Simulation summary

When Nd2MgNi2 in P4/mbm is calculated with r2SCAN (remark: 4f moments left out), the net magnetization is 0.00 Bohr magnetons per atom. When ZnSe2 in P-421m is calculated with the study of doping limits (r²SCAN+rVV10, against HSE06's band edges), the depth of the n-type pinning level below the bottom of the conduction band is 0.21 eV, the p-type pinning energy relative to the VBM is -0.29 eV and the higher of the two doping limits, each measured into the gap from its band edge is 0.21 eV. We ran r2SCAN on Ti3FePd12 in P-6m2 and found that its crystal density is 10.44 g/cm3, its energy above the convex hull of competing phases is 2 meV per atom, its atomization energy per atom is 4.78 eV atom⁻¹ and its DOS at the Fermi level is 0.15 per eV per atom. We ran r2SCAN on Ti6Fe7Al16 in Fm-3m and found that its shear modulus μ is 84 GPa and its modulus of elasticity is 205 GPa. When Sr2BiVO6 in Cmc21 is calculated with HSE06, the computed smallest direct gap is 4.19 eV. We ran r²SCAN+rVV10 on CoIrSb4C6O6F26 in P1 and found that its atomic volume is 14.8 Å^3/atom. We ran PBE0 on SrMg2(PO4)2 in P-3 and found that its computed smallest direct gap is 7.44 eV, its crystal density is 2.90 g/cm3 and its energy above the convex hull of competing phases is 4 meV per atom. We ran r²SCAN+rVV10 on Cs2Ag2TiTe4 in C222 and found that its bulk modulus is 23 GPa. We ran r2SCAN on LaRu4Sb12 in Im-3 and found that its average vacancy-set energy is 2.21 eV. We ran r²SCAN+U on Sc4V2O9 in P-3c1 and found that its ΔE_f is -3.42 eV atom⁻¹. We ran r2SCAN on CaMn3(P2O7)2 in P21/c and found that its ΔE_f is -2.50 eV atom⁻¹. When BaPdZn in P21/m (no spin) is calculated with r2SCAN, the ΔE_f is -0.51 eV atom⁻¹. We ran r2SCAN on HfNbSb in I4/mmm and found that its atomic volume is 20.9 Å^3/atom. We ran HSE06 on BiMg2VO6 in Pnma and found that its computed E_gap is 4.61 eV. We ran r2SCAN on the (110) surface plane of L12 TaRh3 and found that its E_surf is 2.89 J/m². When Mg3CdS4 in P-43m is calculated with HSE06, the computed E_gap is 3.81 eV.